Calculated properties

r2SCAN meta-GGA run on InHf4S8 [R-3m] finished: mean atomic volume = 26.6 Å³ per atom
r2SCAN meta-GGA run on hexagonal CuSr2Ba2AsS3 [P63/mmc, #194] finished: mean atomic volume = 28.1 Å³ per atom
r2SCAN meta-GGA run on orthorhombic Zr2Hf [Cmcm, #63] finished: mean atomic volume = 23.1 Å³ per atom
r²SCAN+rVV10 run on tetragonal Ni12Ge3Te2 [I4mm, #107] finished: mean atomic volume = 12.6 Å³ per atom
r²SCAN+U run on double perovskite FeCoLa2O6 [R-3, #148] finished: mean atomic volume = 11.6 Å³ per atom
rev-vdW-DF2 run on monoclinic Ga5TlO8F2 [C2/m, #12] finished: mean atomic volume = 11.6 Å³ per atom
r2SCAN meta-GGA run on Pd2AuAl [I4/mmm] finished: mean atomic volume = 15.2 Å³ per atom
r2SCAN meta-GGA run on monoclinic ReMo6 [C2/m, #12] finished: mean atomic volume = 15.5 Å³ per atom